Within RPBE//rev-vdW-DF2, the reaction Ir(C2H4)2(acac)* → Ir(C2H4)(acac)* + C2H4* on Ir(111) precovered with 7.4 O per nm² (1.61 nm² cell, acac: acetylacetonate) (remark: the clean surface's value is doubtful; it binds differently on the clean surface) is found to have a TS energy shift, covered minus clean surface, gas-referenced of 1.56 eV.
Within optB88-vdW on rev-vdW-DF2 geometries, an ordered monolayer of the carboxylic acid C7H6O2 (R-COOH → RCOO* + H*, R = phenyl, H* on a surface anion) on bare (1-102) surface of α-Al2O3 (remark: not checked against measurements; a small difference, which magnifies errors) is found to have a reaction energy per additional molecule as coverage goes from 2.74 to 4.11 nm⁻² (negative if favourable) of -3.8 eV.
three-coordinated Si bonded to one Ge, one O and one Si near the interface of HfO2/SiO2 on Si0.5Ge0.5(001) biaxially strained to Si (0.4 Å into the Si0.5Ge0.5 from interface 4, the lower (001) face of Si0.5Ge0.5 against SiO2, total charge 0, reaction: Si• + H2O → Si-OH + H) was studied in LC-ωPBE (remark: one path at one site in one model; the released atom ends up bonded, not free; not checked against measurements), where its relative energy of the transition state (zero: separated neutral dangling bond and H2O gas molecule) equals 0.39 eV and its ΔE_FS vs. DB⁰ + H2O(g) equals -1.48 eV.
A C atom (in a molecule with no bond to the surface; bonded to H, 2 C and Zr; one of 5 alike) of intact adsorbed ZrCp(NMe2)3 on NH2- and NH-covered beta-phase Si3N4(0001) (6.0 and 6.0 per nm², respectively) (adsorbed at a surface density of 0.67 × 10¹⁴ per cm²) was studied in r²SCAN ΔSCF on r²SCAN+rVV10 geometries (remark: its lab check passed, but had no case like this), where its E_B(C 1s) (adsorbate-free surface E_vac = 0, calibrated to one experimental line) equals 289.26 eV.
Within PBEsol on rescaled r²SCAN geometries, the Ti_Nb-O_i pair in niobium (Im-3m, #229) (108-site supercell, pair separation 1.95 Å, 4 common host neighbors, O coordinated by 5 Nb) (remark: not checked against measurements) is found to have an E_bind (> 0 attractive, < 0 repulsive) of 0.541 eV.
Within r²SCAN+rVV10, a surface Hf atom (bonded to 5 O and N, and to O of the adsorbate; 1.2 Å below the adsorbate-free surface's top heavy atom) beside intact adsorbed H2O on aminated monoclinic HfO2(001), with 3.8 bridging NH2 and 3.8 bridging OH per nm² (coverage 0.95 per nm²) (remark: the surface is metastable, as it has a lower form; at best metastable, as a reacted form is lower) is found to have a minimum Hf–O bond length of 1.99 angstrom, a longest Hf–O bond length of 2.23 angstrom, a Hf-N bond distance of 2.21 angstrom and a Hf(surface)-O(adsorbate) bond distance of 2.41 angstrom.
A surface Ti atom (bonded to 6 Si, and to N, O and C of the adsorbate; level with the adsorbate-free surface's top heavy atom) beside reacted Co(CO)3(NO) (split into C3CoO3 (on Si and Ti), N (on Si and Ti) and O (on Si and Ti)) on clean C54-TiSi2(001) slab (adsorbed at a surface density of 0.64 × 10¹⁴ per cm²) was studied in RPBE ΔSCF on r²SCAN+rVV10 geometries (remark: its lab check passed, but had no case like this; the thin slab distorts; the surface is metastable, as it has a lower form; other products may be lower), where its Ti 2p3/2 BE shift from the substrate signal equals 0.68 eV.
The Sn_Ga-H_i complex in zinc-blende gallium arsenide (charge +1, spin 1/2, about C3v symmetry, nucleus: Ga with 4 As at 2.45 to 2.47 Å, 6.91 Å from the atom with the most spin, mean of 3 alike) was studied in HSE06 hybrid DFT (remark: this charge is never the stable one), where its N↑ − N↓ in the atom's Voronoi cell equals 0.002 electrons, its site-projected net spin of s character (PAW sphere) equals 0.001 electrons and its N_d↑ − N_d↓ in the atom's PAW sphere equals 0.001 electrons.
The Al_Y-V_O complex in cubic yttrium oxide (Ia-3, #206) (charge -1, spin 1/2, on the Y site with 6 O at a mean 2.28 Å, about C1 symmetry, nucleus: Y with 5 O at 2.18 to 2.34 Å, 4.12 Å from the atom with the most spin) was studied in HSE06 hybrid DFT, where its N↑ − N↓ in the atom's Voronoi cell equals 0.201 electrons, its site-projected net spin of s character (PAW sphere) equals 0.016 electrons, its site-projected net spin of p character (PAW sphere) equals 0.041 electrons, its N_d↑ − N_d↓ in the atom's PAW sphere equals 0.056 electrons and its f-projected spin magnetization within the atom's PAW sphere equals 0.002 electrons.
The etch step *Pd + *F → PdF(g) (the Pd is an adatom, and takes F from the terrace) on Pd(111) with 1.0 F per nm² on its terrace (1.05 nm² cell) was studied in r²SCAN+rVV10 (remark: r2SCAN+rVV10's magnetism here may be an artefact; the open-shell product is less sure), where its zero-point vibrational energy correction to the reaction energy, final state the separated products equals -0.03 eV.
An O atom (bonded to 1 In, 1 Ga and 1 Zn at 1.83 to 2.25 Å) in amorphous In-Ga-Zn oxide (In:Ga:Zn = 3:2:1) (defect-free, quenched sample 4) was studied in HSE06 on r²SCAN geometries (remark: such values missed their lab check; a learned potential made the glass), where its NQCC C_Q for ¹⁷O equals 5.39 MHz.
the reaction Si2H6* + F* → SiH3SiH2* + HF* on Si-terminated Mo3Si(110) precovered with 14.8 F per nm² (1.35 nm² cell) was studied in harmonic transition-state theory on r²SCAN+rVV10//rev-vdW-DF2 (remark: the same calculation in rev-vdW-DF2 missed its lab check on clean surfaces' barriers; the surface itself rearranges; the layer rearranges into a lower form than its reference; it may split as it lands; the layer has a lower arrangement that the search missed; the barrier may be too high, as the path starts above the reactants' lowest state; the layer rearranges into a higher form than its reference, and a lower one may exist; may include a further rebuilding of the surface), where its 200 °C forward rate constant per site at unit coverages, log10(k/s⁻¹) equals -10.9, its 300 °C forward rate constant per site at unit coverages, log10(k/s⁻¹) equals -7.1 and its 400 °C forward rate constant per site at unit coverages, log10(k/s⁻¹) equals -4.4.
Within GGA-PBEsol, sulfur-substituted ZnO in the wurtzite structure at an anion-site concentration of 8.33% (variable-cell relaxation to zero stress, Zn48O44S4 supercell) (remark: not checked against measurements) is found to have a static dielectric constant perpendicular to c at fixed strain of 10.10 and a static relative permittivity ε_r along c at constant strain of 11.13.
An ordered monolayer of the thiol C11H22S (R-SH → RS* + ½ H2, R = undec-10-enyl) on bare Al(111) (4.84 molecules per nm², 1 per cell) was studied in optB88-vdW on rev-vdW-DF2 geometries (remark: not checked against measurements; a thicker slab binds a little more weakly), where its ΔE_rxn per molecule (vs uncoated surface + gas, negative if favourable) equals -2.35 eV.
An N atom (bonded to 2 C and Hf; N-C 1.45 Å, N-Hf 2.08 Å) of intact adsorbed Hf(NEtMe)4 on amorphous InGaZnO4 surface at a coverage of 6.9 OH per nm² (adsorbed at a surface density of 0.43 × 10¹⁴ per cm²) was studied in HSE06 ΔSCF on r²SCAN+rVV10 geometries (remark: not checked against measurements; one small patch, and a learned potential made the glass; the surface is metastable, as it has a lower form; at best metastable, as a reacted form is lower), where its nitrogen 1s core-level shift (CLS) from the N site with 2 C and one Hf as nearest neighbours in an isolated Hf(NEtMe)4 molecule equals -0.54 eV.
A Sb_i center in pentatitanium trisilicide (P6_3/mcm, #193) was studied in RPBE on r²SCAN geometries (remark: not checked against measurements; it pushes an atom of Si off its site), where its Sb defect formation energy (reference: elemental bulk Sb) equals 0.65 eV.